Calculated properties

Within DFT-r2SCAN, interstitial H at the metastable form of the coincidence interface of Si-terminated NiSi2(111) with O-terminated α-quartz SiO2(0001) (most favourable interstitial site, a single solute atom per 0.88 nm², 7:4 in-plane cell ratio, misoriented by 19.1°, SiO2 strained 2.4%/2.4%) (remark: not checked against measurements; an idealized interface, with no sites tried inside the SiO2; the partner has distorted; the clean interface may be only metastable) is found to have a segregation energy from the NiSi2 lattice interior, interstitial reference site (negative = stable segregation) of -2.04 eV.
Within RPBE, interstitial C at the Si-terminated NiSi2(111)/Ta-terminated WC-type TaN(0001) coincidence interface (0.88 nm² of interface per solute atom, surface cell ratio 7:12, relative rotation 10.9°, residual TaN strain -1% / -1%) (remark: not checked against measurements; an idealized interface, with no sites tried inside the TaN) is found to have a ground-state-site segregation energy from an interstitial site in bulk NiSi2 (negative if energetically favourable) of -2.54 eV.
interstitial H at a Σ11 (113)[1-10] symmetric tilt grain boundary in C1-structured NiSi2 (1 solute atom per 0.72 nm²) was studied in RPBE (remark: not checked against measurements), where its ground-state-site segregation energy from an interstitial site in bulk NiSi2 (negative if energetically favourable) equals -1.11 eV.
interstitial B at the coincidence interface of Si-terminated NiSi2(111) with Ti-terminated TiN(111) (0.88 nm² of interface per solute atom, surface cell ratio 7:12, relative rotation 10.9°, residual TiN strain -2.8% / -2.8%) was studied in DFT-r2SCAN (remark: not checked against measurements; an idealized interface, with no sites tried inside the TiN), where its ground-state-site segregation energy from an interstitial site in bulk NiSi2 (negative if energetically favourable) equals -3.30 eV.
Within DFT-PBEsol, interstitial N at the coincidence interface of Si-terminated NiSi2(111) with Si-terminated 3C-SiC(111) (one solute atom per 1.13 nm², matched at 9:13 surface cells, rotated by 13.9°, SiC strained by 2.9% and 2.9%) (remark: not checked against measurements; an idealized interface, with no sites tried inside the SiC) is found to have a ground-state-site segregation energy from an interstitial site in bulk NiSi2 (negative if energetically favourable) of -1.72 eV.